First-principles data

| formula | space group | case | theory | result |
|---|---|---|---|---|
| Rb2Bi2(SeO3)3F2 | Cm | N on O's site, site 2a at 0.94 0 0.42 | r²SCAN with HSE06 band edges | no. of unpaired e⁻ (charge 0) 1; no. of unpaired e⁻ (charge -1) 0.00 |
| orthorhombic V5Si | Cmmm | (110) face, top layer V, then V and V | r2SCAN meta-GGA | work function 3.90 eV |
| bixbyite Y2O3 | Ia-3 | diffusion of Y-site La via Y vacancies, -3 charge state | HSE06 hybrid DFT | migration energy (E_m) for three-dimensional transport 2.79 eV; highest transition state energy for dopant hopping 2.44 eV |
| orthorhombic BeSiAsP | I2_12_12_1 | (011) face, top layer half a layer of As, then Be, from the bulk band edges | HSE06 hybrid DFT | valence band maximum below the vacuum level 5.20 eV |